First-principles data

Ti4Nb2Mo, (001) thin film, film thickness ca. 12 Å, Miller–Bravais indices {11-20} in the hexagonal parent, V substitution at the outermost Nb positions by r2SCAN meta-GGA => work function 4.08 eV